Calculated properties

r2SCAN+rVV10 gives the HCl adsorption complex on clean Ni(100) (molecular adsorption, coverage 1.04 nm⁻²) (remark: at best metastable, as a reacted form is lower in r2SCAN+rVV10) a shortest Cl_ads–Ni_surf bond distance of 2.33 Å and a largest Cl-H bond length change upon adsorption of 0.021 Å.